Computed values

| Compound | Symmetry | System | Method | Calculated maximum bandgap in the neighbourhood of the Fermi energy [eV] | Calculated energy separation between the highest filled and lowest empty states [eV] |
|---|---|---|---|---|---|
| Li4PbSe2I2 | P4/mmm | Sb dopant on a Se site (Sb_Se), with 25% antimony | GGA-PBEsol | 0.466 | 0.261 |
| Ga3Al2PAs4 | Cm | neutral P-on-Al antisite (next to 1 As and 3 P), 30-atom cell | r2SCAN meta-GGA | 0.488 | 0.488 |